Calculated properties

Q: What does r2SCAN+rVV10 give for ordered CdTe0.75S0.25 (010) [Pmn2_1] (top layer Cd, then Te, from the bulk band edges)?
A: The electron affinity (EA) is 4.45 eV.

Q: What does r2SCAN+rVV10 give for RbAg3Te2 (010) [C2/m] (top layer RbAg3Te2, then RbAg3Te2, from the bulk band edges)?
A: The electron affinity (EA) is 3.76 eV.

Task: estimate the r2SCAN meta-GGA result for a (001)-oriented surface of calcium pyroselenite (CaSe2O5) [Pbca] (top layer O, then O, from the bulk band edges).
Answer: electron affinity (EA) 2.65 eV

Q: What does r2SCAN+U give for CaNiH3BP2O10 (11-1) [C2/c] (top layer O (out of HO), then O, from the bulk band edges)?
A: The electron affinity (EA) is 2.25 eV.

Q: What does HSE06 hybrid DFT give for barium tungsten oxide-II (100) (top layer O, then 2 O, from the bulk band edges)?
A: The electron affinity (EA) is 2.19 eV.

Q: What does HSE06 hybrid DFT give for a (100)-oriented surface of dicalcium manganate (Ca2MnO4) [I4/mmm] (top layer Ca2MnO4, then Ca2MnO4, from the bulk band edges)?
A: The electron affinity (EA) is 3.36 eV.

Q: What does HSE06 hybrid DFT give for KZn(BH4)Cl2 (10-1) [P2_1/m] (top layer Cl, then H and ZnBH2, from the bulk band edges)?
A: The electron affinity (EA) is 2.52 eV.

Q: What does HSE06 hybrid DFT give for LaMnN2 (100) [Pmmn] (top layer LaMnN2, then LaMnN2, from the bulk band edges)?
A: The electron affinity (EA) is 2.15 eV.

Task: estimate the r2SCAN meta-GGA result for the (010) surface of TbMoO4F [P21/c] (ending in O over O, from the bulk band edges) (remark: 4f levels left out).
Answer: electron affinity (EA) 4.97 eV

Task: estimate the HSE06 hybrid DFT result for BaBi2O4 (201) [C2/m] (top layer Bi, then O, from the bulk band edges).
Answer: electron affinity (EA) 1.30 eV

Task: estimate the r2SCAN meta-GGA result for the (001) surface of AlSiP3 [Pnma] (ending in 2 P over P, from the bulk band edges).
Answer: electron affinity (EA) 4.64 eV

Q: What does r2SCAN meta-GGA give for Ca4GeN4 (010) [P-1] (top layer Ca, then Ca and N, from the bulk band edges) (remark: The ionisation energy lies outside the usual range, so it may be wrong)?
A: The electron affinity (EA) is -0.26 eV.

Task: estimate the r2SCAN meta-GGA result for the (110) surface of weberite-type La3TaO7 [Cmcm] (ending in half a plane of O over 3 O, from the bulk band edges).
Answer: electron affinity (EA) 2.44 eV

Task: estimate the r2SCAN meta-GGA result for SrTa4O11 (10-10) [P6_322] (top layer 2 O, then 2 O and 2 Ta, from the bulk band edges).
Answer: electron affinity (EA) 3.05 eV

Task: estimate the r2SCAN meta-GGA result for 14H-carborundum (10-10) [P3m1] (top layer SiC (out of Si5C5), then Si3C3 (out of Si5C5) and Si4C4, from the bulk band edges).
Answer: electron affinity (EA) 3.74 eV
Measurements on SiC (4H, P63mc) find an electron affinity of 3.7 eV (approximate).

Task: estimate the r2SCAN+rVV10 result for the (010) surface of HgCdSe2 [Pmn21] (ending in half a plane of HgSe over HgSe, from the bulk band edges).
Answer: electron affinity (EA) 5.50 eV

Q: What does HSE06 hybrid DFT give for Ag2In2TeSe3 (110) [C2] (top layer Se, then In, from the bulk band edges)?
A: The electron affinity (EA) is 5.01 eV.

Q: What does HSE06 hybrid DFT give for a (001)-oriented surface of copper(II) hexafluorotitanate (CuTiF6) [P-1] (top layer a half-occupied layer of Cu, then 3 F, from the bulk band edges)?
A: The electron affinity (EA) is 5.86 eV.

Task: estimate the r2SCAN meta-GGA result for Ag2InGaO4 (10-10) [P-3m1] (top layer AgO2, then InGa, from the bulk band edges).
Answer: electron affinity (EA) 4.98 eV

Q: What does r2SCAN+rVV10 give for RbTbSe2 (10-14) [R-3m] (top layer Se, then RbTb, from the bulk band edges) (remark: 4f levels left out)?
A: The electron affinity (EA) is 2.60 eV.

Task: estimate the HSE06 hybrid DFT result for the (10-1) surface of Sr2CaTeO6 [P21/c] (ending in O over O, from the bulk band edges).
Answer: electron affinity (EA) 1.69 eV

Task: estimate the HSE06 hybrid DFT result for the (001) surface of Rb2Se5 [P212121] (ending in Rb over Se, from the bulk band edges).
Answer: electron affinity (EA) 2.46 eV

Task: estimate the r2SCAN meta-GGA result for NASICON-type silver titanium phosphate (11-20) (top layer 4 O, then P and 2 P, from the bulk band edges).
Answer: electron affinity (EA) 6.62 eV

Q: What does HSE06 hybrid DFT give for Ni2GaSbO6 (11-20) [R3] (top layer O, then O, O and Ni2GaSb, from the bulk band edges)?
A: The electron affinity (EA) is 5.26 eV.

Task: estimate the HSE06 hybrid DFT result for a (010)-oriented surface of simmonsite (Na2LiAlF6) (top layer F, then F, from the bulk band edges).
Answer: electron affinity (EA) 0.96 eV

Q: What does r2SCAN meta-GGA give for Ca4N2S (001) [Cmcm] (top layer a half-occupied layer of CaS, then Ca, from the bulk band edges)?
A: The electron affinity (EA) is 1.26 eV.

Task: estimate the r2SCAN meta-GGA result for a (010)-oriented surface of rubidium orthoarsenate (Rb3AsO4) [Pnma] (top layer Rb, then O, from the bulk band edges).
Answer: electron affinity (EA) 0.09 eV

Task: estimate the r2SCAN meta-GGA result for half-Heusler DyNiBi (100) (top layer DyBi, then Ni, from the bulk band edges) (remark: 4f levels left out).
Answer: electron affinity (EA) 3.08 eV

Task: estimate the r2SCAN meta-GGA result for Nb2Rh2GaSb (001) [I-42d] (top layer a half-occupied layer of Rh, then Nb2GaSb, from the bulk band edges).
Answer: electron affinity (EA) 3.86 eV

Task: estimate the r2SCAN meta-GGA result for the (10-1) surface of MgHgS2 [Cm] (ending in S over MgHgS, from the bulk band edges).
Answer: electron affinity (EA) 4.86 eV

Q: What does HSE06 hybrid DFT give for La3AgSnS7 (10-10) [P6_3] (top layer a half-occupied layer of Ag, then 2 S, from the bulk band edges)?
A: The electron affinity (EA) is 2.56 eV.

Q: What does r2SCAN meta-GGA give for X1-yttrium monosilicate (10-1) (top layer O, then 2 O, from the bulk band edges)?
A: The electron affinity (EA) is 1.40 eV.